Computed values

We ran r2SCAN+rVV10 on Bi_4 on Si(111):CH$_{3}$, one CH$_{3}$ per outermost Si atom (energetically best mounded or standing shape) and found that its shortest Bi-Bi distance in the cluster is 2.98 angstrom, its closest contact with a surface H atom is 3.38 angstrom, its q$_{B}$(cluster) is 0.06 e, its cluster-projected net spin moment, Hirshfeld scheme is 0.0 Bohr magnetons and its metal–support adhesion energy of the whole cluster, with the free cluster held in its adsorbed shape (positive if bound) is 0.45 eV.